Ti2ZnAl3 in Cmmm, #65, (1 0 0) slab, 3.8 Å thin film | r²SCAN | electronic density of states near the Fermi level (within about 0.2 eV) 1.095 states/eV per atom
MgZn2S2Se in Imm2, #44 | GGA-PBEsol | ΔHf -0.94 eV/atom
HfCrRuAl in F-43m, neutral Hf-on-Ru antisite, 32-atom cell, from the pure elements | r²SCAN (remark: doubtful) | defect formation energy 3.19 eV
TiMo2Al2, (100) slab, slab thickness of about 10 Å, indexed in the ordered cell, Al atoms nearest the surface replaced with Pt | GGA-PBEsol | electronic density of states near the Fermi level (within about 0.2 eV) 0.970 states/eV per atom
Au2AgCuIn2 in P-4m2, #115 | r²SCAN+SOC | electronic density of states near the Fermi level (within about 0.4 eV) 0.368 states/eV per atom
TaW6Al in P4/mmm, #123, neutral W vacancy (V(W)) (site 1 of 3), 32-atom supercell, elemental reference states | r²SCAN+rVV10 | defect formation energy 2.70 eV
Sc3Mn2PdGe3 in Amm2, (010) surface, 5.6 Å film | HSE06 (remark: not the ground state) | electronic density of states near the Fermi level (within about 0.2 eV) 0.434 states/eV per atom | spin polarization near EF 49.74 % | largest single-site spin moment (m_max) 4.157 Bohr magnetons
gadolinium digermanate in C2/m, #12, (1 1 0) slab, 16.6 Å thin film | HSE06 | IP 7.42 eV
Rb2YScS4 in P-3m1, (11-20) surface, 9.8 Å film | BEEF-vdW | IP 4.39 eV
InGa3P3As in Pm, #6 | GFN1-xTB (tight binding) | mean atomic volume 23.4 Å^3/atom
ScIn3AlN5 in Imm2, #44 | GGA-PBEsol | calculated electronic band gap 0.52 eV
TiV2C in Cmcm, #63, (0 1 0) slab, 13.0 Å thin film | GGA-PBEsol | electronic density of states near the Fermi level (within about 0.2 eV) 0.859 states/eV per atom
Cu8In3Sn in Cm, #8, neutral In vacancy (V(In)) (next to 12 Cu and 4 In), simulation box of 36 atoms | HSE06 | electronic density of states near the Fermi level (within about 0.4 eV) 0.240 states/eV per atom
CaZnSi in P63/mmc | r²SCAN | electronic density of states near the Fermi level (within about 0.2 eV) 0.202 states/eV per atom
SrMgCu2P2 in C2/m, #12 | GGA-PBEsol (remark: doubtful: it relaxed to a cell whose proportions differ from the given one's by over 8%) | mean atomic volume 17.2 Å^3/atom
Ti4MoBi in C2/m, (010) surface, 6.8 Å film | MS-B86bl | vacuum work function 3.27 eV
RbSnInCl6 in P312, (11-20) surface, 7.0 Å film | r²SCAN | surface formation energy 0.06 J m⁻²
vanadium(II) selenide in Cmcm, #63, W substituting for vanadium (W(V)), 1/16 substitution | GGA-PBEsol | ΔE_sub 2.40 eV
BaMgAsF in P4/nmm, #129, Si substituting for As (Si(As)), 1/8 substitution | r²SCAN (remark: doubtful) | M_tot per cell 0.333 Bohr magnetons | largest single-site spin moment (m_max) 0.113 Bohr magnetons
CaAgAsO4 in Cmcm, #63, Si substituting for As (Si(As)), 1/4 substitution | r²SCAN | a-axis lattice constant 5.840 Å | cell parameter along the b axis 9.318 Å | c 6.970 Å | mean dopant-site bond length (CN = 4) 1.642 Å | change in average atomic volume -2.278 %
Ti2Te2P in R-3m, #166 | rev-vdW-DF2 | mean atomic volume 21.7 Å^3/atom
ZnV2O4 in R3m, #160, neutral vanadium vacancy (Vac(V)) (4-fold site), simulation box of 28 atoms | r²SCAN | mean radial shift ⟨Δr⟩ of the defect's first neighbours (negative if inward) 0.214 Å | largest displacement magnitude among host-lattice atoms 0.251 Å
ScCoNiGa in F-43m, neutral Sc-on-Ga antisite, 32-atom cell | r²SCAN | mean radial shift ⟨Δr⟩ of the defect's first neighbours (negative if inward) 0.018 Å | largest displacement magnitude among host-lattice atoms 0.054 Å
ZrSnS3Se in P3m1, #156, Ta substituting for Zr (Ta(Zr)) (site 2 of 2), 1/6 substitution | vdW-DF-C09 (remark: doubtful) | M_tot per cell 0.185 Bohr magnetons | largest single-site spin moment (m_max) 0.060 Bohr magnetons